formula & symmetry & system & method & surface energy [J/m2] \\
\hline
W2RuPt(100) surface & I4/mmm & 7.8 Å film & r2SCAN+SOC & 3.4 \\